Calculated properties

Crystal, Space group, Case, Theory, Result, lab value
trigonal BaSi2, P-3m1, -, DFT-r2SCAN, calculated band gap 0.0 eV, BaSi2 (Pnma): band gap 1.3 eV
MnRu2Sb, Fm-3m, "manganese-site iron (Fe_Mn), 1 in 8", DFT (LDA), substitution energy 0.3 eV, -